Simulation summary

Task: estimate the GGA-PBE result for magnesium zinc oxide (Mg₂Zn₃O₅) (C2/m) (sheared by +1.5% between the [010] and [100] axes).
Answer: E_strain 0.719 meV atom⁻¹ and stress in shear 1.545 GPa

Q: What does Stillinger-Weber (force field) give for HgZnSSe (R3m) (biaxially strained by +2% in the (0001) plane)?
A: The E_strain is 6.872 meV atom⁻¹ and the mean biaxial stress (tension positive) is 2.328 GPa.

Q: What does GGA-PBEsol give for gallium vanadium nitride (Ga₃V₃N₈) (P-6) (-0.8% uniaxial strain parallel to [11-20])?
A: The E_strain is 0.240 meV atom⁻¹ and the uniaxial stress (+ tensile, − compressive) is -0.810 GPa.

Task: estimate the MACE-MPA-0 (machine-learned potential) result for InSnO₃Br (Pmmm) (biaxially strained by +0.8% in the (001) plane).
Answer: E_strain 1.562 meV atom⁻¹ and mean biaxial stress (tension positive) 1.844 GPa

Q: What does MACE-MPA-0 (machine-learned potential) give for MgSnN2 (P3m1) (+1.6% biaxial strain in the (11-20) plane, other dimensions held)?
A: The E_strain is 5.823 meV atom⁻¹ and the mean biaxial stress (tension positive) is 3.905 GPa.

Task: estimate the PBE+D3(BJ) result for silver copper iodide (Ag₃CuI₄) (P-43m) ((110) biaxial strain, ε_∥ = +2.4%, ε_⊥ = 0) (remark: doubtful: it includes the strain energy of another functional's geometry).
Answer: E_strain 23.94 meV atom⁻¹

Task: estimate the PET-OMAD-S (machine-learned potential) result for indium aluminum phosphide (InAl₂P₃) (P3m1) (biaxially strained by -3.6% in the (0001) plane).
Answer: E_strain 29.69 meV atom⁻¹ and mean biaxial stress (tension positive) -6.267 GPa

Q: What does EAM (force field) give for intermetallic AlCu (R-3m) ((10-10) biaxial strain, ε_∥ = +2.4%, ε_⊥ = 0)?
A: The E_strain is 15.32 meV atom⁻¹ and the mean biaxial stress (tension positive) is 7.545 GPa.

Task: estimate the GGA-PBEsol result for hafnium tin oxide (HfSnO₄) (Cmmm) (+1.2% uniaxial strain parallel to [001]).
Answer: E_strain 1.790 meV atom⁻¹ and uniaxial stress (+ tensile, − compressive) 3.999 GPa

Q: What does PET-OMat-S (machine-learned potential) give for lutetium lanthanum iridium boride (LuLaIr₆B₄) (P6/mmm) (-3% uniaxial strain parallel to [0001])?
A: The E_strain is 5.814 meV atom⁻¹ and the uniaxial stress (+ tensile, − compressive) is -4.487 GPa.

Q: What does GGA-PBEsol give for Ga₃Al₃As₅Sb (P3m1) ((0001) biaxial strain, ε_∥ = +2%, ε_⊥ = 0)?
A: The E_strain is 9.387 meV atom⁻¹ and the mean biaxial stress (tension positive) is 3.031 GPa.

Q: What does SCAN give for zinc-blende SiGe ((110) biaxial strain, ε_∥ = +3.6%, ε_⊥ = 0)?
A: The E_strain is 34.27 meV atom⁻¹ and the mean biaxial stress (tension positive) is 6.659 GPa.

Q: What does GGA-PBE give for barium lanthanum tantalum oxide (Ba₂LaTaO₆) (R-3) (biaxially strained by +4.5% in the (0001) plane)?
A: The E_strain is 41.77 meV atom⁻¹ and the mean biaxial stress (tension positive) is 8.657 GPa.

Q: What does EAM (force field) give for CsCl-type FeAl (-2% uniaxial strain parallel to [001])?
A: The E_strain is 1.103 meV atom⁻¹ and the uniaxial stress (+ tensile, − compressive) is -1.419 GPa.

Q: What does PBE+D3 give for intermetallic KMgBi (P4/nmm) (sheared by +2.25% between the [100] and [001] axes)?
A: The E_strain is 0.475 meV atom⁻¹ and the stress in shear is 0.201 GPa.

Task: estimate the GGA-PBEsol result for intermetallic W₃Mo (P2/m) (+1.5% strain along the [100] axis, no transverse cell relaxation) (remark: doubtful).
Answer: E_strain 5.005 meV atom⁻¹

Q: What does GFN1-xTB (tight binding) give for niobium titanium carbide (NbTi₃C₄) (R-3m) ((0001) biaxial strain, ε_∥ = +2%, ε_⊥ = 0)?
A: The E_strain is 14.18 meV atom⁻¹ and the mean biaxial stress (tension positive) is 11.27 GPa.

Q: What does rigid-ion Morse (force field) give for zircon (ZrSiO₄) (-0.75% uniaxial strain parallel to [001])?
A: The E_strain is 0.782 meV atom⁻¹ and the uniaxial stress (+ tensile, − compressive) is -3.080 GPa.

Q: What does r²SCAN give for Al₂NP (P3m1) (biaxially strained by -2% in the (0001) plane)?
A: The E_strain is 10.20 meV atom⁻¹ and the mean biaxial stress (tension positive) is -5.550 GPa.

Q: What does GGA-PBEsol give for KZn₂BO₃Cl₂ (R32) (biaxially strained by -1.6% in the (0001) plane)?
A: The E_strain is 3.823 meV atom⁻¹ and the mean biaxial stress (tension positive) is -1.753 GPa.

Q: What does rigid-ion Morse (force field) give for rutile-type ZrO2 (P42/mnm) (+3.6% biaxial strain in the (001) plane)?
A: The E_strain is 43.55 meV atom⁻¹ and the mean biaxial stress (tension positive) is 14.54 GPa.

Q: What does non-SCC DFTB (tight binding) give for high quartz (SiO₂) (+1% strain along the [11-20] axis, no transverse cell relaxation)?
A: The E_strain is 0.841 meV atom⁻¹ and the uniaxial stress (+ tensile, − compressive) is 2.077 GPa.

Task: estimate the Stillinger-Weber (force field) result for cadmium telluride (CdTe) (P6₄22) (-2% uniaxial strain parallel to [0001]).
Answer: E_strain 1.015 meV atom⁻¹ and uniaxial stress (+ tensile, − compressive) -0.494 GPa

Q: What does DFT-LDA give for Zn2Hg2Se3Te (Pm) (+2.4% uniaxial strain along [100], other dimensions held)?
A: The E_strain is 4.925 meV atom⁻¹ and the uniaxial stress (+ tensile, − compressive) is 2.442 GPa.

Q: What does GGA-PBEsol give for In₄Al₂P₃As₃ (Pmm2) (biaxially strained by -2% in the (001) plane)?
A: The E_strain is 5.978 meV atom⁻¹ and the mean biaxial stress (tension positive) is -1.950 GPa.

Task: estimate the PET-MAD-S 1.6 (machine-learned potential) result for tetragonal perovskite CsAgF₃ (+0.75% uniaxial strain parallel to [110]).
Answer: E_strain 0.089 meV atom⁻¹ and uniaxial stress (+ tensile, − compressive) 0.199 GPa

Task: estimate the SevenNet-l3i5 (machine-learned potential) result for intermetallic CoAu₂CuSn₄ (P2/m) (-0.75% uniaxial strain parallel to [001]).
Answer: E_strain 0.181 meV atom⁻¹ and uniaxial stress (+ tensile, − compressive) -0.381 GPa

Task: estimate the PET-MAD-S 1.6 (machine-learned potential) result for intermetallic Y₃Pt₂Ga₉ (Immm) (biaxially strained by +0.5% in the (100) plane).
Answer: E_strain 0.478 meV atom⁻¹ and mean biaxial stress (tension positive) 0.827 GPa

Q: What does GFN1-xTB (tight binding) give for Ti₂CN (Pmmn) (+0.8% uniaxial strain parallel to [100])?
A: The E_strain is 0.643 meV atom⁻¹ and the uniaxial stress (+ tensile, − compressive) is 2.518 GPa.

Q: What does GGA-PBE give for indium aluminum antimonide (In₅AlSb₆) (Cm) (+1.5% strain along the [010] axis, no transverse cell relaxation)?
A: The E_strain is 1.477 meV atom⁻¹ and the uniaxial stress (+ tensile, − compressive) is 0.918 GPa.

Q: What does GGA-PBE give for cadmium zinc oxide (CdZn₂O₃) (Cm) (+1.5% uniaxial strain parallel to [100])?
A: The E_strain is 0.746 meV atom⁻¹ and the uniaxial stress (+ tensile, − compressive) is 1.359 GPa.

Task: estimate the GGA-PBE result for Zn₅SSe₃Te (Imm2) (biaxially strained by -0.8% in the (001) plane).
Answer: E_strain 0.713 meV atom⁻¹ and mean biaxial stress (tension positive) -0.605 GPa